Calculated properties

r2SCAN+rVV10//rev-vdW-DF2 predicts that the reaction Ir(MeCp)(chd)* + O* → Ir(cyclo[CH2CHCHCHCHCH])(MeCp)* + OH* on Ir(100) (chd: 1,3-cyclohexadiene) (remark: this method puts whole depositions too far uphill; an adsorbate's ring lies on the surface, and has nearly left its metal; a bond is so stretched that an adsorbate may be little more than its pieces) has a reaction energy with each species adsorbed separately of -1.53 eV. HSE06-D3(BJ)//r2SCAN+rVV10 gives the reaction N-H* + GeF4 → N-GeF3* + HF (first ligand exchange) on β-Si3N4(0001) with NH2 at 6.0 × 10¹⁴ cm⁻² and NH at 6.0 × 10¹⁴ cm⁻² (computational cell spanning 1.50 nm^2) (remark: r2SCAN+rVV10 missed its lab check on barriers) a barrier height ΔE‡ referenced to the adsorbed reactant state of 0.97 eV, a transition state energy ETS referenced to the non-interacting reactants of -0.46 eV, a reverse activation energy relative to the adsorbed products of 0.24 eV and a maximum rise in energy from any state to a later one on the full reaction and desorption profile of 0.97 eV. HSE gives a complex of antisite O on the N sublattice and antisite N on the O sublattice in sinoite (N2OSi2) (lowest-energy configuration for each charge state) (remark: not checked against measurements) a (0/2−) thermodynamic transition level above the valence band edge of 5.00 eV, a pressure derivative of the (0/-2) level position above the valence-band maximum of 5 meV/GPa and a pressure coefficient of the depth of the (0/-2) charge transition level below the conduction band edge of 53 meV/GPa. r2SCAN+rVV10 on r2SCAN geometries predicts that an isolated Ni atom dissolved interstitially in an amorphous Si-rich SiN:H dielectric (H atomic fraction 13%) (energetically preferred site of each cell, arithmetic mean over cells) (remark: not checked against measurements; the glass is a bond-switching model; charge or spin leaves the guest in some cells) has a (0/−) thermodynamic transition level above the valence band edge of 1.87 eV. PBEsol on HSE06 geometries gives a complex of a native O interstitial and substitutional Ge on the Zr site in monoclinic O2Zr (P2_1/c) (q = +1, S = 1/2, approximately C1 symmetry) a spin population summed over all Ge atoms of 0.00 electrons, a spin population summed over all O atoms of 1.01 electrons and a spin population summed over all Zr atoms of 0.00 electrons. ωB97X-D3(BJ) predicts that the transition state of the gas-phase oxidative addition TaHCp2 + N2H4 → TaH(NH2)2Cp2 (triplet PES, step 1/2) has an imaginary frequency magnitude of 232 cm-1, a Hirshfeld charge of the first reactant fragment of -0.28 e and a total spin population on the atoms of the first reactant of 1.88. B3LYP-D4/C-PCM with no outer waters predicts that [Pt(C2H3O2)2(H2O)2] in aqueous solution (square planar, singlet, ligand bound by 2 carboxyl O; ligand, in any protonation state: acetate) has a bond distance d(O–H) for the H with the most positive atomic charge of 0.973 Å, a ZPVE of 402.9 kJ/mol and a CN of Pt of 4. RPBE//rev-vdW-DF2 predicts that the reaction Ru(acac)2(CO)2* + O* → Ru(CH3C(O)CHC(CH2)O)(acac)(CO)2* + OH* on Ru(0001) precovered with 7.5 O per nm² (1.59 nm² cell, acac: acetylacetonate) (remark: the clean surface's cell may differ in width) has a ΔETS relative to the clean surface (gas-phase reference for both) of 2.10 eV. r²SCAN predicts that a complex of substitutional F on the N site and substitutional As on the N site in GaN (total magnetization (μB): 0 for q = +2, 1 for q = +1, metastable minimum for q = +2) (remark: one charge is never the lowest (negative U); from an extrapolated curve; such values missed their lab check) has a lattice relaxation energy in charge state +1, starting from the relaxed structure of charge state +2 of 1.16 eV and a Huang–Rhys factor for lattice relaxation after the charge-state change +2 → +1, evaluated in charge state +1 of 42. ωB97M-V//r2SCAN+rVV10 predicts that MoOCl4 adsorbed on bare Ge(100), with buckled dimers (p(2×2)) (coverage 0.78 per nm², reacted: split into MoOCl3 (on Ge) and Cl (on Ge), 1 Mo-Cl bond opened) (remark: the same calculation in r2SCAN+rVV10 missed its lab check; other products may be lower) has a reactive adsorption energy from the gas (negative if exothermic) of -3.01 eV. ωB97M-V/SMD//B3LYP-D4 predicts that the transition state in the aqueous oxidation of the Ge-Ge bond of GeH(GeH3)2-GeH3 (a cluster model of germanium) by ClO⁻ (3 further explicit waters, etchant at 1 mol/L, one-step oxidation; at this point: 2 Ge-O bonds form, Ge-Ge breaks and O-Cl breaks) has a WBI(Ge–Ge_leaving) of 0.72, an IAO atomic charge at the Ge centre of 0.06 e, a net atomic charge of the leaving Ge from IAO population analysis of 0.45 e and a Wiberg index of the developing Ge···O bond of 0.20. a mean-field microkinetic model on RPBE//rev-vdW-DF2 (worse than guessing on published processes) predicts that thermal ALD of Mo5Si3 on Si-terminated Mo5Si3(110) from MoH2Cp2, then SiCl4, then H2 (doses: 10 Pa for 2 s then 100 Pa for 10 s then 100 Pa for 10 s, with 5 s purges) (remark: this model missed its lab check; the model has no sink for the precursor's carbon, so any that stays limits growth; some by-products' volatility is assumed; no growth of Mo5Si3, with solid C favoured; that may be false, as this functional puts deposition too far uphill) has a net Mo loading per cycle at T = 100 °C of 0.00 atoms/nm², a net Si loading per cycle at T = 100 °C of 0.00 atoms/nm², a net Mo loading per cycle at T = 200 °C of 0.00 atoms/nm², a net Si loading per cycle at T = 200 °C of 0.00 atoms/nm², a net Mo loading per cycle at T = 300 °C of 0.00 atoms/nm² and a net Si loading per cycle at T = 300 °C of 0.00 atoms/nm². HSE gives substitutional Nb on the Al site in Al7N8Sc (Cm) (ordered alloy, Wyckoff position 2a, coordinated by 4 N at an average distance of 1.91 Å) a nearest-neighbour distance dNN of Nb (neighbour: N), charge -1 of 2.06 Å, a distance of the Nb atom from the lattice site, charge -1 of 0.46 Å, a nearest-neighbour distance dNN of Nb (neighbour: N), charge -2 of 2.09 Å and a distance of the Nb atom from the lattice site, charge -2 of 0.56 Å. r2SCAN+rVV10 gives a free-standing (001) film of 6 cation layers cut from monoclinic (P21/c) ZrO2 (2×1 cell, bare, doped with 1 Y for Zr and 1 interstitial H per 54 Å² cell, dopants in the middle layers) (remark: not checked against measurements) an Y substitution energy, bixbyite Y2O3 and H2O in, monoclinic ZrO2 out of -0.143 eV per Y and an absolute change on doping in the vacuum-level difference between the two faces of 0.04 eV. r2SCAN with HSE06 band edges gives substitutional As on the O site in zeta-Nb2O5 (8f site, CN = 2 (Nb), mean bond length 1.94 Å, with elemental-phase reservoirs) (remark: a lower state may be missing; an unsure finite-size correction; not checked against measurements) a defect formation energy with EF halfway between the VBM and CBM of 0.71 eV and a most stable charge state with the Fermi level at midgap of 7 e. DD-PBE0 on HSE06 geometries predicts that a complex of substitutional N on the O site and substitutional Li on the Ga site in β-Ga2O3 (C2/m) (charge +1, spin 1, on the Ga site with 4 O at a mean 1.84 Å and the O site with 3 Ga at a mean 1.91 Å, about C1 symmetry, nucleus: Li with 3 O at 1.76 to 1.92 Å and 1 N at 2.36 Å, part of the defect, 2.36 Å from the atom with the most spin) has a ⁷Li isotropic hyperfine coupling constant of 1.35 MHz, an anisotropic ⁷Li hyperfine constant b (A∥ = a + 2b) of 2.02 MHz, an e²qQ/h for ⁷Li of 0.42 MHz and a Voronoi spin population of the atom of 0.009 electrons. r2SCAN with HSE06 band edges gives a Pt interstitial in Al3As4In (P-43m) (ordered alloy, at the chemical-potential limit that minimizes the defect formation energy, μ_Pt = -1.24 eV referenced to the element) (remark: a lower state may be missing; the defect may not keep this charge in a larger cell; an unsure finite-size correction; not checked against measurements) a defect formation energy at the valence band maximum (q = +3) of 2.85 eV. rev-vdW-DF2 predicts that an ordered monolayer of the alcohol C10H5F17O (R-OH → RO* + ½ H2, R = 1H,1H,2H,2H-perfluorodecyl) on unmodified platinum (111) (grafting density 2.5 molecules/nm², 1 per simulation cell) (remark: this kind of calculation missed its lab check) has a monolayer thickness (top atom of the uncoated surface to top atom of the molecules, excluding H) of 10.8 Å. PBEsol on HSE06 geometries predicts that a complex of an O vacancy defect and substitutional Nb on the Hf site in baddeleyite-type HfO2 (charge -2, spin 1/2, on the O site with 4 Hf at a mean 2.20 Å, about C1 symmetry, nucleus: O with 2 Hf at 2.01 to 2.02 Å and 1 Nb at 2.08 Å, 2.08 Å from the atom with the most spin) has an a_iso(¹⁷O) of -1.98 MHz, an anisotropic ¹⁷O hyperfine coupling constant b (A∥ = a + 2b) of -5.50 MHz and a Voronoi spin population of the atom of 0.051 electrons. LAK on r2SCAN geometries gives a Zn atom (bonded to 4 O; 3.49 Å from the defect) at an O vacancy holding two H (charge 0; as two H on metals; the missing O was bonded to 3 In and 1 Zn; nearest metals In at 1.7 Å, Zn at 2.3 Å, In at 2.4 Å, In at 2.7 Å and In at 3.6 Å) in a-In-Zn-O (cation ratio In:Zn = 1:3) (remark: such values missed their lab check; a learned potential made the glass) a ⁶⁷Zn C_Q of 26.1 MHz. PBEsol on r2SCAN geometries gives Y on Al's site (2.4 Å into the amorphous Al2O3 from the electrode's outer plane; nearest its centre are Y at 0.0 Å, O at 2.1 Å and O at 2.1 Å) in a stack of amorphous Al2O3 layer between (110)-oriented molybdenum electrodes with an additional 6.2 oxygen atoms per square nanometre (remark: atoms' shifts narrowly missed their lab check; one small model of the interface; the stack has a lower, rebuilt form) an initial-state O 1s BE shift due to the defect for the atom with the lower of 2 distinct values 2.1 Å from its center of -0.22 eV, a defect-induced chemical shift of the oxygen 1s binding energy (initial state, one atom, higher-valued of 2 environments at 2.1 Å from the defect centre) of -0.10 eV, an initial-state O 1s BE shift due to the defect for the atom with the lower of 2 distinct values 2.2 Å from its center of -0.26 eV, a defect-induced chemical shift of the oxygen 1s binding energy (initial state, one atom, higher-valued of 2 environments at 2.2 Å from the defect centre) of 0.00 eV, a defect-induced O 1s core-level binding-energy shift without final-state effects, for an individual atom 2.4 Å from the defect centre of 0.01 eV and a defect-induced Mo 3d core-level binding-energy shift without final-state effects, for an individual atom 3.0 Å from the defect centre of -0.12 eV. RPBE predicts that a pristine Si–O bond near the a-HfO2/a-SiO2 interface (structural model 2) (0.7 Å into the amorphous SiO2 from interface 1, total charge 0, reaction: Si-O + H2 → Si-H + H-O) (remark: one path at one site in one model; an end point may not be fully relaxed; may include a change elsewhere in the stack; not checked against measurements) has a forward reaction barrier of 2.78 eV, a reverse reaction barrier of 0.63 eV and a reaction energy of 2.16 eV. r2SCAN on r2SCAN+rVV10 geometries predicts that intact adsorbed WF6 on hydroxylated (111) surface of MgO with a bridging OH coverage of 13.1 nm⁻² (surface coverage 1.09 nm⁻²) (remark: at best metastable, as a reacted form is lower; a bond of the surface opens) has a vacuum level (VL) shift due to the adsorbate, referenced to the adsorbate-free surface of 3.52 eV. r2SCAN molecular dynamics predicts that one impact of a neutral 25 eV Ar atom on α-cristobalite SiO2(101) with 4.9 Cl per nm² (incident along the normal, on a line that passes 1.52 Å from Cl 1.5 Å above the top and 1.48 Å from Si 0.5 Å below the top, slab at 0 K, depths below the host's highest atom, negative above it) (remark: one trajectory, not a mean) has an E_kin,slab(t = 34 fs) of 6.33 eV, an E_kin,slab(t = 42 fs) of 8.19 eV, an E_kin,slab(t = 58.5 fs) of 7.21 eV, an E_kin,slab(t = 83.8 fs) of 7.50 eV, an E_kin,slab(t = 115.4 fs) of 7.28 eV and an E_kin,slab(t = 198.5 fs) of 9.08 eV.